Task: estimate the r2SCAN result for orthorhombic Ca₃CuPt₂ (Pnma, #62).
Answer: total magnetic moment per atom 0.00 μB per atom

Q: What does HSE06 give for CaSb2O6 (P42/mnm)?
A: The total magnetic moment per atom is 0.00 μB per atom.